{"formula": "ZrCaP2", "sg": "R-3m", "xc": "BLYP", "lowest optical phonon at the zone centre (negative if imaginary) [cm⁻¹]": 120.7}